Calculated properties

Crystal, Symmetry, Method, ρ [g/cm³], Energy relative to the most stable decomposition products [meV/atom], Atomization energy per atom [eV per atom], Density of states at the Fermi level [per eV per atom]
Hf4BN3, Pm-3m, r2SCAN meta-GGA, 13.15, 0, 7.42, 0.26